Computed values

[HSE06] ferroelectric lithium niobate, Rh_{Nb}, substitution level 1/8: calculated maximum bandgap in the neighbourhood of the Fermi energy = 1.485 eV, calculated E_gap (HOMO-LUMO) = 1.437 eV, net spin magnetization integrated over the cell = 2 μ_B, highest spin moment of any atom = 1.101 μ_B; vs lab value: undoped LiNbO3 (R3c): optical gap 3.78 eV